Computed values

r2SCAN+rVV10 predicts that C2H3AgN3O4Re (P-1) has an O 2p PDOS per atom integrated over occupied states of 4.7, a centre of gravity of the occupied O 2p states with respect to the top of the valence band of -3.57 eV, a N 2p PDOS per atom integrated over occupied states of 3.6, a centre of gravity of the occupied N 2p states with respect to the top of the valence band of -6.25 eV, a H 1s PDOS per atom integrated over occupied states of 0.6 and a centre of gravity of the occupied H 1s states with respect to the top of the valence band of -8.43 eV. hybrid DFT (HSE06) predicts that Cl4CuSc (No. 15) has a calculated energy band gap of 3.22 eV.